DFT results

Task: estimate the r2SCAN result for monoclinic AgSrI2Br [C2].
Answer: mean distance from the Sr site to its 8 nearest neighbours 3.485 Å